DFT results

YAu2Al3 (P6/mmm) / DFT-LDA / density of states N(E) averaged over approximately E_F ± 0.2 eV: 0.262 states/eV per atom